DFT results

| crystal | space group | system | functional | enthalpy of formation [eV/atom] | lab value |
|---|---|---|---|---|---|
| Sr3LaWN5 | P21/c | - | DFT (r2SCAN) | -1.20 | - |
| Sr2TiSiO6 | Pna21, no. 33 | without spin polarization | DFT (r2SCAN) | -3.28 | - |
| CuCoCr2Te6 | P3m1, no. 156 | - | r²SCAN+rVV10 | -0.27 | - |
| RbRaAs | F-43m, no. 216 | - | DFT (r2SCAN) | -0.84 | - |
| LaYSc2O6 | Pmc21, no. 26 | - | DFT (r2SCAN) | -3.84 | - |
| TaGe9 | Cmmm | - | DFT (r2SCAN) | 0.02 | - |
| Sr5VSb4 | P1, no. 1 | - | DFT (r2SCAN) | -1.06 | - |
| LiFe2O3 | Pnna | - | r²SCAN+U | -1.74 | - |
| Ca2CoAlO5 | P21/c, no. 14 | - | r²SCAN+U | -2.75 | - |
| ZnAlAsTe | R3m | - | DFT (r2SCAN) | -0.55 | - |
| Ta2VO7 | Pnma, no. 62 | - | r²SCAN+U+rVV10 | -2.92 | - |
| CuCd4O5 | P21/c, no. 14 | - | r²SCAN+U | -1.17 | - |
| Cr3WO6 | R-3, no. 148 | - | r²SCAN+U | -2.13 | - |
| BeB2N2 | Pnnm, no. 58 | - | DFT (r2SCAN) | -0.54 | - |
| MnFeSbO6 | P21/c, no. 14 | - | r²SCAN+U | -1.71 | - |
| Fe8Ti3O16 | P-1 | - | r²SCAN+U | -2.06 | - |
| TlSbO3 | P-31c, no. 163 | - | r²SCAN+rVV10 | -1.43 | - |
| SrNiHf2O6 | Pm, no. 6 | - | r²SCAN+U | -3.23 | - |
| Tl2Se | P63/mmc, no. 194 | - | r²SCAN+rVV10 | -0.39 | Tl2Se (phase not stated): formation enthalpy = -94.1 kJ/mol, or -0.325 eV/atom (298.15 K) |
| Ti5NiN | Fd-3m, no. 227 | - | DFT (r2SCAN) | -0.62 | - |
| K2Cd4MnO4(ClO4)(OH)8 | P21, no. 4 | - | DFT (r2SCAN) | -1.14 | - |
| CrRuO5 | C2/c, no. 15 | - | r²SCAN+rVV10 | -1.48 | - |
| HgSc2SiO6 | P-1, no. 2 | - | r²SCAN+rVV10 | -2.94 | - |
| NaIO3 | R3c, no. 161 | - | DFT (r2SCAN) | -0.92 | NaIO3 (Pnma): formation enthalpy = -470 kJ/mol, or -0.974 eV/atom (298 K) |